Computed values

product complex of the gas-phase ligand exchange Mo(CH2CHCH2)Cp(CO)2 + SiH2I2 → MoCpI(CO)2 + SiH2ICH2CHCH2, spin-zero state / ωB97X-D3(BJ) / d(Mo–C) for the bond broken by the reaction 2.27 Å / molybdenum-carbon bond order from Mayer analysis for the bond that the reaction breaks 1.24 / d(Si–I) for the bond broken by the reaction 5.71 Å / silicon-iodine bond order from Mayer analysis for the bond that the reaction breaks 0.00 / Mo–I separation for the bond created by the reaction 2.81 Å / Mayer bond order of the Mo–I bond formed in the reaction 0.92
Mo(CH$_{2}$CHCH$_{2}$)$_{4}$ + SiH$_{3}$N(CH$_{3}$)$_{2}$ → Mo(CH$_{2}$CHCH$_{2}$)$_{3}$(N(CH$_{3}$)$_{2}$) + SiH$_{3}$CH$_{2}$CHCH$_{2}$ ligand-transfer reaction in the gas phase / ωB97X-D3(BJ) / Mo–C interatomic distance for the bond that reacts in the first reactant 2.29 Å / Mo-C Mayer BO (reacting bond, reactant 1) 1.93 / q(Mo) (Hirshfeld, reactant 1) 0.48 e / bond distance d(Si–N) (reactant 2, reacting bond) 1.72 Å / Mayer bond index for the Si-N bond that reacts in the second reactant 1.11 / Hirshfeld atomic charge q(Si) in the second reactant 0.34 e
gas-phase silylation MoH2(EtCp)2 + SiH4 → MoH2(EtCp)(SiH3) + EtCpH, EtCpH: 1-ethylcyclopentadiene / ωB97X-D3(BJ) / Mo–C interatomic distance for the bond that reacts in the first reactant 2.22 Å / Mo-C Mayer BO (reacting bond, reactant 1) 2.37 / q(Mo) (Hirshfeld, reactant 1) 0.35 e / bond distance d(H–Si) (reactant 2, reacting bond) 1.48 Å / Mayer bond index for the H-Si bond that reacts in the second reactant 0.96
gas-phase reaction MoH2Cp2 + Si(NH2)(OSiH3)3 → MoH2(NH2)Cp + Si(OSiH3)3(cyclo[CHCHCHCHCH]), second reactant: a molecular model of an amino group on oxide; surface modeled: silicon oxynitride / ωB97X-D3(BJ) / Mo–C interatomic distance for the bond that reacts in the first reactant 2.22 Å / Mo-C Mayer BO (reacting bond, reactant 1) 2.41 / q(Mo) (Hirshfeld, reactant 1) 0.35 e / bond distance d(Si–N) (reactant 2, reacting bond) 1.70 Å / Mayer bond index for the Si-N bond that reacts in the second reactant 1.31 / Hirshfeld charge of the reacting Si atom in the second reactant 0.58 e
transition state of the gas-phase ligand exchange Mo(CH2CHCH2)Cp(CO)2 + BCl3 → MoCpCl(CO)2 + BCl2CH2CHCH2, reaction step 1 of 2 on the singlet potential energy surface / ωB97X-D3(BJ) / d(Mo–C) for the bond broken by the reaction 2.24 Å / molybdenum-carbon bond order from Mayer analysis for the bond that the reaction breaks 1.31 / d(B–Cl) for the bond broken by the reaction 1.91 Å / boron-chlorine bond order from Mayer analysis for the bond that the reaction breaks 0.92 / Mo–Cl separation for the bond created by the reaction 3.21 Å / Mayer bond order of the Mo–Cl bond formed in the reaction 0.25